Simulation summary

orthorhombic ScNiP (Pnma), r2SCAN cell and atomic positions, with c > a > b by LAK (remark: its Fermi surface is small, so slight doping could change this greatly) → Sharvin conductance per unit area through the (111) plane 0.0304 ×10¹⁵ S/m²
orthorhombic NbRhSi (Pnma), r2SCAN cell and atomic positions, with c > a > b by GGA-PBEsol → Sharvin conductance per unit area through the (001) plane 0.145 ×10¹⁵ S/m², Sharvin conductance per unit area through the (100) plane 0.148 ×10¹⁵ S/m², Sharvin conductance per unit area through the (010) plane 0.182 ×10¹⁵ S/m², Sharvin conductance per unit area through the (110) plane 0.171 ×10¹⁵ S/m², Sharvin conductance per unit area through the (101) plane 0.145 ×10¹⁵ S/m², Sharvin conductance per unit area through the (011) plane 0.179 ×10¹⁵ S/m²
D022 Al$_{3}$Nb, r²SCAN geometry by GGA-PBEsol → Sharvin conductance per unit area through the (001) plane 0.111 ×10¹⁵ S/m², Sharvin conductance per unit area through the (100) plane 0.0954 ×10¹⁵ S/m², Sharvin conductance per unit area through the (110) plane 0.0935 ×10¹⁵ S/m², Sharvin conductance per unit area through the (101) plane 0.104 ×10¹⁵ S/m², Sharvin conductance per unit area through the (111) plane 0.0997 ×10¹⁵ S/m²
orthorhombic TiPdSi (Pnma), r2SCAN cell and atomic positions, with c > a > b by LAK → Sharvin conductance per unit area through the (111) plane 0.0741 ×10¹⁵ S/m²
orthorhombic TaIrSi (Pnma), r2SCAN cell and atomic positions, with c > a > b by LAK → Sharvin conductance per unit area through the (111) plane 0.170 ×10¹⁵ S/m²
cubic La$_{4}$Pb$_{3}$ (I$\bar{4}$3d), r²SCAN geometry by LAK (remark: its Fermi surface is small, so slight doping could change this greatly; it has a gap, or nearly one, in some functional, so may be no metal) → Sharvin conductance per unit area through the (001) plane 0.0145 ×10¹⁵ S/m², Sharvin conductance per unit area through the (110) plane 0.0132 ×10¹⁵ S/m², Sharvin conductance per unit area through the (111) plane 0.0135 ×10¹⁵ S/m²
orthorhombic Lu$_{2}$Au (Pnma), r2SCAN cell and atomic positions, with c > a > b by LAK → Sharvin conductance per unit area through the (001) plane 0.195 ×10¹⁵ S/m², Sharvin conductance per unit area through the (100) plane 0.168 ×10¹⁵ S/m², Sharvin conductance per unit area through the (010) plane 0.256 ×10¹⁵ S/m², Sharvin conductance per unit area through the (110) plane 0.240 ×10¹⁵ S/m², Sharvin conductance per unit area through the (101) plane 0.185 ×10¹⁵ S/m², Sharvin conductance per unit area through the (011) plane 0.248 ×10¹⁵ S/m²
B2 RhAl by r²SCAN (remark: not checked against measurements) → Sharvin conductance per unit area through the (001) plane 0.470 ×10¹⁵ S/m², Sharvin conductance per unit area through the (110) plane 0.413 ×10¹⁵ S/m², Sharvin conductance per unit area through the (111) plane 0.420 ×10¹⁵ S/m², ⟨G/A⟩ in the ballistic limit, averaged over all plane normals 0.433 ×10¹⁵ S/m²
orthorhombic SrAu$_{3}$In$_{3}$ (Pmmn), structure optimized with r2SCAN, axes chosen so that c > b > a by GGA-PBEsol → Sharvin conductance per unit area through the (111) plane 0.454 ×10¹⁵ S/m²
AlB2-type MgB2 (P6/mmm) by LAK (remark: not checked against measurements) → Sharvin conductance per unit area through the (0001) plane 0.691 ×10¹⁵ S/m², Sharvin conductance per unit area through the (10$\bar{1}$0) plane 0.823 ×10¹⁵ S/m², Sharvin conductance per unit area through the (11$\bar{2}$0) plane 0.825 ×10¹⁵ S/m², Sharvin conductance per unit area through the (10$\bar{1}$1) plane 0.794 ×10¹⁵ S/m², ⟨G/A⟩ in the ballistic limit, averaged over all plane normals 0.797 ×10¹⁵ S/m²
1T-CoTe$_{2}$, r²SCAN geometry by HSE (remark: without dispersion, so weakly bound layers or chains may lie too far apart) → Sharvin conductance per unit area through the (0001) plane 0.339 ×10¹⁵ S/m², Sharvin conductance per unit area through the (10$\bar{1}$0) plane 0.532 ×10¹⁵ S/m², Sharvin conductance per unit area through the (11$\bar{2}$0) plane 0.527 ×10¹⁵ S/m², Sharvin conductance per unit area through the (10$\bar{1}$1) plane 0.470 ×10¹⁵ S/m²
orthorhombic TiCu$_{4}$ (Pnma), r2SCAN cell and atomic positions, with c > a > b by LAK → Sharvin conductance per unit area through the (001) plane 0.399 ×10¹⁵ S/m², Sharvin conductance per unit area through the (100) plane 0.436 ×10¹⁵ S/m², Sharvin conductance per unit area through the (010) plane 0.574 ×10¹⁵ S/m², Sharvin conductance per unit area through the (110) plane 0.521 ×10¹⁵ S/m², Sharvin conductance per unit area through the (101) plane 0.428 ×10¹⁵ S/m², Sharvin conductance per unit area through the (011) plane 0.551 ×10¹⁵ S/m²
SrAu2In2 (Pnma), r2SCAN structure, axes b < a < c by HSE → Sharvin conductance per unit area through the (111) plane 0.419 ×10¹⁵ S/m²
KAg2 (P63/mmc), r2SCAN structure by LAK → Sharvin conductance per unit area through the (0001) plane 0.301 ×10¹⁵ S/m², Sharvin conductance per unit area through the (10$\bar{1}$0) plane 0.347 ×10¹⁵ S/m², Sharvin conductance per unit area through the (11$\bar{2}$0) plane 0.358 ×10¹⁵ S/m², Sharvin conductance per unit area through the (10$\bar{1}$1) plane 0.383 ×10¹⁵ S/m²
hexagonal ZrCo$_{3}$B$_{2}$ (P6/mmm) by r²SCAN + SOC (remark: not checked against measurements; the lattice has imaginary phonons at 295 K in one or more functionals) → Sharvin conductance per unit area through the (0001) plane 1.11 ×10¹⁵ S/m², Sharvin conductance per unit area through the (10$\bar{1}$0) plane 0.411 ×10¹⁵ S/m², Sharvin conductance per unit area through the (11$\bar{2}$0) plane 0.406 ×10¹⁵ S/m², Sharvin conductance per unit area through the (10$\bar{1}$1) plane 0.958 ×10¹⁵ S/m², ⟨G/A⟩ in the ballistic limit, averaged over all plane normals 0.714 ×10¹⁵ S/m²
cubic LiRhAl$_{2}$ (Fm$\bar{3}$m) by HSE (remark: not checked against measurements) → Sharvin conductance per unit area through the (001) plane 0.902 ×10¹⁵ S/m², Sharvin conductance per unit area through the (110) plane 0.887 ×10¹⁵ S/m², Sharvin conductance per unit area through the (111) plane 0.906 ×10¹⁵ S/m², ⟨G/A⟩ in the ballistic limit, averaged over all plane normals 0.900 ×10¹⁵ S/m²